Simulation summary

WC run on PdCoSi4 in R-3m, at 10 GPa finished: calculated bandgap = 0.00 eV
DFT-PBEsol run on cubic LAO, -1.5% [111] uniaxial strain (remark: without LO-TO splitting) finished: highest phonon wavenumber at q = 0 (without LO–TO splitting) = 699 cm^-1
DFT-PBEsol run on Cu1 Ru1 in P-6m2, no. 187 finished: calculated bandgap = 0.00 eV
HSE06@PBE run on strontium zinc tungstate in Fm-3m, no. 225, under 2 GPa pressure finished: calculated direct gap E_g,dir = 4.962 eV
DFT-PBE run on Ge1 Si11 in Cm, no. 8 finished: bulk modulus B = 86 GPa
DFT-PBE run on Ir1 Pd1 Re6 in P-6m2, no. 187 finished: DOS near E_F (about ±0.2 eV) = 0.500 states/eV per atom
GW (G₀W₀@PBE) run on Al3 As2 P1 in I-4m2, no. 119, +2.4% [001] uniaxial strain finished: calculated bandgap = 2.06 eV
DFT-PBEsol run on lutetium scandate in P3m1, no. 156 finished: average volume per atom = 11.8 A^3/atom
MACE-MPA-0 (machine-learned potential) run on gallium selenide, two-dimensional structure (remark: without LO-TO splitting) finished: highest phonon wavenumber at q = 0 (without LO–TO splitting) = 281 cm^-1
SCAN run on CsCl-type NiMn finished: magnetization M = 0.00 μ_B/atom
MACE-MPA-0 (machine-learned potential) run on TiSiO4 in I-4 finished: elastic stiffness c11 = 46.65 GPa, elastic stiffness c12 = -20.12 GPa, elastic stiffness c13 = 9.15 GPa, elastic stiffness c33 = 48.26 GPa, elastic stiffness c44 = 0.03 GPa
rSCAN run on Ag1 Au4 In1 Sn6 in P3m1, no. 156 finished: calculated bandgap = 0.00 eV
PBE+U run on LiMnBO3 in P-6 finished: formation energy from the elements = -2.52 eV per atom
DFT (LDA) run on orthorhombic bismuth nickelate, (001) in-plane biaxial strain of +3% finished: length of lattice vector a = 5.591 Å, cell length b = 7.674 Å, lattice parameter c = 5.097 Å, calculated density = 9.588 g/cm3, average nearest-neighbour interatomic distance = 2.013 Å, shortest Bi nearest-neighbour distance = 2.291 Å
rev-vdW-DF2 run on Cd1 Se4 Sn3 in C2/m, no. 12 finished: average volume per atom = 26.6 A^3/atom
PET-MAD-S 1.6+D3(BJ) (machine-learned potential) run on In1 Lu1 N3 Sc1 in Imm2, no. 44 (remark: without LO-TO splitting) finished: highest phonon wavenumber at q = 0 (without LO–TO splitting) = 560 cm^-1
PBE+D3(BJ) run on Li1 O2 Sb1 in P4mm, no. 99 finished: length of lattice vector a = 3.797 Å, lattice parameter c = 3.847 Å, calculated density = 4.812 g/cm3, average nearest-neighbour interatomic distance = 1.993 Å
DFT (LDA) run on Ag2 Au1 Cu3 Sn2 in Pm, no. 6, (001) in-plane biaxial strain of -1% finished: average volume per atom = 15.6 A^3/atom
PW91 run on In1 Te2 in P-3m1, no. 164, (001) in-plane biaxial strain of +2% finished: DOS near E_F (about ±0.2 eV) = 0.604 states/eV per atom, strain-induced change in total energy = 4.277 meV atom⁻¹, avg. in-plane stress (+ = tension) = 1.109 GPa
PET-MAD-S 1.6 (machine-learned potential) run on Hg1 S2 Zn1 in P63mc, no. 186, lattice parameters set to HgZnSe2 values finished: elastic stiffness c44 = 19.91 GPa, ν (Hill average) = 0.231, speed of sound (longitudinal, polycrystalline) = 3.353 km/s, polycrystalline shear wave velocity = 1.984 km/s, Debye temperature Θ_D from the average sound velocity = 220.6 K
DFT-PBE run on SnSi3Ge4 in P-4m2, +1.6% uniaxial strain along [001] finished: frequency of the lowest Γ-point optical mode (negative values denote imaginary frequencies) = 55.05 cm^-1
r2SCAN+D3(BJ) run on Mg1 Se3 Zn2 in P3m1, no. 156 finished: average electron effective mass = 0.15 m0
LAK run on N3 V2 Zr1 in I4/mmm, no. 139, lattice parameters set to ZrTi2N3 values finished: calculated bandgap = 0.00 eV
DFT-PBE run on Au3 Pt4 in R3m, no. 160, +1% [0001] uniaxial strain finished: calculated bandgap = 0.00 eV
DFT-PBE run on ilmenite-type lithium niobate (remark: doubtful: it includes the strain energy of another functional's geometry) finished: relative energy vs. the C2/m polymorph = -31.93 meV atom⁻¹
DFT-PBE run on Hf1 Nb2 O8 Zr1 in Pmm2, no. 25, (001) in-plane biaxial strain of +1% (remark: doubtful: the average over energy may be far from the value at the Fermi level itself, and can even change the other way) finished: DOS near E_F (about ±0.4 eV) = 0.495 states/eV per atom
PET-OMAD-S (machine-learned potential) run on Cu3 Si1 Te1 in Pmmm, no. 47 (remark: without LO-TO splitting) finished: highest phonon wavenumber at q = 0 (without LO–TO splitting) = 350 cm^-1
GW (G₀W₀@PBE) run on anatase (titanium dioxide), (001) in-plane biaxial strain of +1% finished: calculated bandgap = 3.48 eV [measured: unstrained TiO2 (anatase, I41/amd): band gap 3.2 eV (bulk value)]
PET-OMat-S (machine-learned potential) run on NbWS2Se2, sheet, +1% uniaxial strain along a shortest lattice vector finished: strain-induced change in total energy = 1.041 meV atom⁻¹, in-plane uniaxial stress (+ tensile, − compressive) = 0.944 N/m
PBE0@PBE run on Ge1 N4 Si2 in Imma, no. 74 finished: calculated bandgap = 3.88 eV
DFT-r2SCAN run on Cd1 Cr1 Te2 in R3m, no. 160 finished: average volume per atom = 32.8 A^3/atom
DFT (LDA) run on Hf2CN in R-3m, +2% uniaxial strain along [0001] finished: average strain perpendicular to the loading direction = -0.455 %